When interstitial W in zinc-blende GaAs (F-43m) (charge +3, spin 3/2, about Td symmetry, nucleus: As with 4 Ga at 2.45 to 2.47 Å, 6.33 Å from the atom with the most spin, mean of 24 alike) is calculated with DFT-HSE06 (remark: the isotropic part lacks core polarization; in a test radical the isotropic part was over 25% off the all-electron value), the arsenic-75 hyperfine tensor eigenvalue with the smallest absolute value is 0.08 MHz, the intermediate-magnitude principal value of the ⁷⁵As hyperfine tensor is 0.12 MHz and the largest-magnitude principal value of the ⁷⁵As hyperfine tensor is 1.02 MHz.